optB88-vdW//r2SCAN+rVV10 predicts that the reaction F* + MoOCl4 → Cl* + MoOFCl3 on F-terminated amorphous Al2O3 (7.2 F nm⁻²) (in-plane cell area 1.11 nm²) (remark: r2SCAN+rVV10 missed its lab check on barriers; a lower path may exist; includes a rearrangement of the surface; one patch of a glass that a learned potential made; the slab has a lower form) has a surface reaction barrier starting from the adsorbed state of 1.00 eV.
ωB97X-D3(BJ) predicts that gaseous RuClBr (name: bromochlororuthenium) has a Ru–Cl interatomic distance of 2.236 Å, a Ru–Br interatomic distance of 2.369 Å and a Br-Ru-Cl bond angle of 180 °.
HSE06 predicts that a hafnium dopant on an indium site (Hf_In) in zinc-blende InP (q = +1) has an on-site IFC of Hf (isotropic) of 14.2 eV/Å².
r2SCAN predicts that V_N in an amorphous-Ta2O5 stack between TiN(001) electrodes (electrode site coordinated to 6 Ti, 4.2 Å in from interface 1, density per area 8.6×10¹³ cm⁻²) (remark: one site in one model; not checked against measurements) has a defect formation energy at the electrode Fermi level, referenced to N2 molecules of 2.96 eV.
HSE06 predicts that Ge dangling bond back-bonded to two Ge and one O near the HfO2/Ge(001) interface (0.3 Å from the bottom HfO2/Ge(001) interface (interface 2), on the Ge side) (remark: one site in one model; this method failed its lab check on Si and SiC) has an energy of the 0/-1 charge transition level above the valence-band maximum of germanium of 0.03 eV.
r2SCAN predicts that Cl at the Σ3 (111)[1-10] symmetric tilt grain boundary in bcc Mo (one solute atom per 0.69 nm²) (remark: not checked against measurements) has a solute energy at the most stable free-surface site on either side of the fracture, relative to substitutional solution in bulk Mo (negative = segregates) of -6.33 eV.
RPBE//rev-vdW-DF2 gives the reaction Al(dmap)I2* → AlI2* + dmap* on Al/Ni-terminated NiAl(110) (dmap: 1-dimethylamino-2-propoxide) (remark: a bond is so stretched that an adsorbate may be little more than its pieces; the barrier may be far too high, as the path may not begin at the reactant's lowest pose; DFT didn't follow the whole path; the reactant is unbound in this method, so this means little) a forward barrier Ea,fwd, referenced to the adsorbed reactant of 0.70 eV.
PBEsol ΔSCF on r2SCAN+rVV10 geometries predicts that a Cl atom (in C10H10ClHf; bonded to Hf; accepting 2 H bonds from O) of the adsorbed product of the step O-H* + HfCp2Cl2 → O-Hf(C5H5)2Cl* + HCl on (101)-oriented α-cristobalite SiO2 with a single-silanol surface concentration of 4.9 × 10¹⁴ cm⁻² (coverage 0.61 × 10¹⁴ cm⁻²) (remark: its lab check passed, but had no case like this; the product may have lower forms) has a binding energy Eb of the chlorine 2p3/2 level with respect to the vacuum level of the surface without adsorbates (calibrated to one measured line) of 204.87 eV.
r2SCAN-D4//PBE0-D3(BJ) gives the gas-phase reaction Sn(iBu)4 → Sn(iBu)3 + iBu a bond-breaking enthalpy at 298 K of 250.0 kJ mol⁻¹.
r2SCAN gives a Ga atom (bonded to 4 O; 3.80 Å from the defect) at an O vacancy holding two H (charge 0; as two H on metals; the missing O was bonded to 3 In and 1 Ga; nearest metals Ga at 1.9 Å, In at 2.2 Å, In at 2.3 Å, In at 2.5 Å and In at 3.4 Å) in amorphous In-Ga-O with In:Ga = 2:1 (remark: such values missed their lab check; a learned potential made the glass) a C_Q (e²qQ/h) of ⁷¹Ga of 19.6 MHz and a quadrupolar asymmetry parameter ηQ of 0.34.
B2GP-PLYP-D3(BJ)//ωB97X-D3(BJ) predicts that the gas-phase electron-impact dissociative ionization e + MoHF4 → MoF4⁺ + H + 2e (remark: not checked against measurements) has a thermochemical threshold at 0 K of 11.16 eV.
r2SCAN+rVV10 gives an isolated slab with 8 metal-atom layers built from bulk ferroelectric Pca21 HfO2 in the (101) orientation (polarization axis c, +3% applied biaxial strain, 1 OH⁻ bound to the positively poled surface and as many H⁺ to the negatively poled one per 39 Å² cell) (remark: not checked against measurements) a bulk-normalized polar displacement at the slab center (component along the bulk polarization) of 106 %, a magnitude of the in-plane cation–anion polar displacement at the film center of 0.178 Å and a polar shift of the cation sublattice against the anion sublattice at the slab center, toward the positive face of 0.204 Å.
ωB97M-V//PBE0-D3(BJ) gives the gas-phase reaction ReI2 → ReI + I (remark: a ground state's spin is unsure) a bond-breaking enthalpy at 298 K of 316.9 kJ mol⁻¹, a reaction Gibbs free energy at 298 K and 1 bar of 278 kJ mol⁻¹, a reaction Gibbs free energy at 500 K and 1 bar of 249 kJ mol⁻¹ and a reaction Gibbs free energy at 700 K and 1 bar of 220 kJ mol⁻¹.
r2SCAN+rVV10 predicts that one Na atom on a free-standing octahedral (1T) SnS2 monolayer missing one S atom from the upper face and a nearest S atom from the lower face (remark: this method missed its lab check) has an ETS − E_free atom for penetration through the sheet of -0.85 eV, a saddle-point energy for Na permeation through the sheet, relative to bulk Na of 0.28 eV and a ΔETS for passing through the sheet (ref. adatom on pristine sheet) of 1.52 eV.
LAK with a full core hole on r2SCAN geometries gives an O atom (neighbours Zn at 1.87 Å (which has 4 O), Zn at 1.91 Å (4 O), In at 2.00 Å (5 O)) in amorphous In-Zn-O with In:Zn = 1:1 (melt-quench model no. 1, without defects, 1 eV smearing, energy calibration from the experimental ZnO peak position) (remark: not checked against measurements; a learned potential made the glass) an oxygen K-edge photoabsorption cross section at peak 1 of 4 of 0.88 Mb, an O K-edge XAS peak cross-section (peak 2 of 4) of 0.73 Mb, an O K-edge absorption cross section at the 3rd of 4 peaks of 0.46 Mb and an absolute height of the 4th of 4 oxygen K-edge XAS peaks of 0.41 Mb.
optB88-vdW//rev-vdW-DF2 predicts that SiI4 adsorbed on Co/Si-terminated CoSi(100) (remark: the same calculation in rev-vdW-DF2 missed its lab check; an adsorbate has partly split) has an energy of adsorption (negative = exothermic) of -3.48 eV and a formation energy (gas-phase references: HI, SiH4, H2) of -6.22 eV.
ωB97X-D3(BJ) predicts that the MoO2Br2 + Si2H6 → MoO2(SiH3)Br + SiH3Br silylation transition state in the gas phase (on the singlet surface) has a d(Si–Br) of the forming bond of 2.59 Å and a Mayer bond order between the bond-forming Si and Br atoms of 0.60.
r2SCAN+rVV10 predicts that monoclinic (P21/c) HfO2 with Al on 12.5% of the cation sites and compensating vacancies on 3.12% of the O sites, with the dopants filling adjacent cation planes in turn, normal to the polar phase's a axis (fully relaxed Hf28Al4O62 supercell) has a mean Bader charge on Al atoms of 2.59 e, a mean Bader charge on Hf atoms of 2.72 e and a mean Bader charge on O atoms of -1.39 e.
LAK on r2SCAN geometries gives an O atom (bonded to 2 In and 2 Zn at 1.95 to 2.18 Å) in amorphous In-Ga-Zn-O (In:Ga:Zn = 4:2:3) (quenched sample no. 3, free of defects) (remark: such values missed their lab check; a learned potential made the glass; the sign means little, as η is near 1) an oxygen-17 quadrupolar coupling C_Q of 2.36 MHz.
PBEsol gives H atom adsorption on the (111) surface of cubic Pt [Fm-3m, #225] (H adsorption midway between close-packed steps (type B, triangular microfacet), 1-fold coordinated by terrace Pt, H–H spacing 8.3 Å in the step direction, unreconstructed vicinal (332) with 12.8 Å terraces) (remark: converged only to about 0.04 eV) a work function minus that of the bare surface of -0.06 eV.
PBEsol gives the Σ37 (750)[001] symmetric tilt grain boundary in bcc Nb (remark: the same calculation in r2SCAN missed its lab check) a grain boundary formation energy of 0.868 J/m^2.
LC-ωPBE-D3(BJ)/SMD//B3LYP-D4 predicts that the aqueous cleavage of the Si-Si bond of Si(OH)3-SiH3 (a cluster model of silicon) by HF (2 further explicit waters, etchant at 1 mol/L, associative path) (remark: this method missed its lab check) has a free energy of the pre-reaction complex with respect to the isolated reactants at 25 °C of 20.9 kJ mol⁻¹, a relative Gibbs free energy of TS1 (Si-F bond forming and 2 H transfers, 25 °C, separated reactants set to zero) of 60.5 kJ mol⁻¹, a Gibbs free energy change for forming the intermediate adduct from the separated reactants at 25 °C of 54.2 kJ mol⁻¹, a ΔG(TS2) vs. separated reactants (Si–Si cleavage, 2 H transfers, 25 °C) of 105.2 kJ mol⁻¹ and a ΔG of the product complex vs. separated reactants (25 °C) of -103.8 kJ mol⁻¹.
ωB97X-D3(BJ) predicts that gaseous CHF3⁻ (doublet, in loosely held pieces, anion of: trifluoromethane) (remark: the ion is at best metastable) has a Hirshfeld charge q(C) of -0.08 e, a Hirshfeld charge q(H) of 0.02 e, a min. signed Hirshfeld charge on one F atom of -0.61 e, a maximum Hirshfeld partial charge among the F atoms of -0.16 e, an unpaired spin population on carbon from Hirshfeld analysis of 0.71 and an unpaired spin population on hydrogen from Hirshfeld analysis of 0.05.
r2SCAN+rVV10 predicts that an isolated slab with 8 metal-atom layers built from bulk antipolar Pbca ZrO2 in the (001) orientation (orientation given in the axes of a 10.1 × 5.3 × 5.1 Å cell, both faces clean) (remark: not checked against measurements) has a surface formation energy (mean of both faces) of 2.02 J/m^2, a relative energy with the bulk monoclinic (P21/c) phase set to zero of 439.3 meV per cation, a bulk energy of the parent phase with respect to monoclinic P21/c bulk of 21.0 meV per cation and a size of the vacuum-level shift from one face to the other of 0.00 eV.
HSE06 on r2SCAN geometries predicts that an In atom (bonded to 4 O; 3.56 Å from the defect) at interstitial H (charge -1; as a hydroxyl; nearest metals Zn at 2.4 Å, Zn at 2.5 Å, In at 2.7 Å, Zn at 2.9 Å and Zn at 3.3 Å) in amorphous In-Ga-Zn-O (In:Ga:Zn = 5:1:6) (remark: such values missed their lab check, which had only other elements; a learned potential made the glass; it may ionize in a larger cell; metals trap two of the electrons, and in HSE06 such forms are almost never as stable as charge +1) has a ¹¹⁵In quadrupolar coupling constant C_Q of 143 MHz.
r2SCAN+rVV10//rev-vdW-DF2 gives SiHBr* → SiBr* + H* on the Si/Ti-terminated C54-TiSi2(131) surface (lattice parameters a < b < c) (remark: the same calculation in rev-vdW-DF2 missed its lab check; further bonds break past the saddle; the top lies below the separated reactants or products) a forward barrier Ea,fwd, referenced to the adsorbed reactant of 0.45 eV.
r2SCAN+rVV10 predicts that polar orthorhombic (Pca21) Hf0.5Zr0.5O2 with uncompensated vacancies on 1.56% of the O sites ((001) film at 0% biaxial strain, one quasi-random Hf16Zr16O63 cell) has a mean Bader charge on Hf atoms of 2.73 e, a mean Bader charge on Zr atoms of 2.61 e and a mean Bader charge on O atoms of -1.36 e.
HSE06 on r2SCAN+rVV10 geometries predicts that Mg and Sn co-doped wurtzite AlN (4.17% and 4.17% of cation sites, respectively) (no applied stress, one SQS realization with cell contents Al44Mg2Sn2N48) (remark: this method missed its lab check) has a computed band gap (counting any defect levels) of 4.71 eV.
PBEsol on r2SCAN geometries gives an Rh atom inserted into amorphous Ru37Ta37N26 (relaxation started from the biggest holes in the network, averaged over sites) (remark: not checked against measurements; a learned potential made the glass) a formation energy in the Rh-rich limit (bulk Rh reference) of 0.60 eV.
ωB97X-D3(BJ) predicts that gaseous Fe(dmbd)(CO)2⁺ (doublet, cation of: dicarbonyl(2,3-dimethylbutadiene)iron) (remark: a ground state's spin is unsure) has a shortest Fe–C bond length (central atom to ligand) of 1.856 Å, a longest Fe–C distance from the central atom to a ligand of 2.205 Å, a C–Fe–C angle of 94 ° and a C-Fe-dmbd angle of 133 degrees.
PBEsol ΔSCF on HSE06 geometries predicts that a Ga atom (bonded to 3 N at 1.87 to 1.89 Å; 0.0 Å from the defect's centre; 1.1 Å into the GaN from the interface at the Ga face (0001) of GaN) at a Ga dangling bond (backed by three N) (charge +1; 1.1 Å into the GaN from the interface at the Ga face (0001) of GaN) in a stack of GaN with SiO2 films on its polar faces (remark: atoms' shifts narrowly missed their lab check; one small model of the interface) has a Ga 2p CLS vs. the mean BE in the defect-free GaN interior of 1.26 eV, an initial-state term of the Ga 2p XPS chemical shift, measured from the mean peak position within the GaN layer of the defect-free model of 1.25 eV and a core-hole relaxation part of the Ga 2p chemical shift with respect to the mean line inside the defect-free GaN of 0.01 eV.
HSE06 predicts that interstitial hydrogen in low-density amorphous InGaZnO4 (4.75 g/cm³) (mean over 7 sites with 1 Ga around the site, Fermi level at the conduction band minimum, against ½H2) (remark: a learned potential made the glass; not checked against measurements) has a q = -1 formation energy (hydride-only data for q = -1) of 0.72 eV.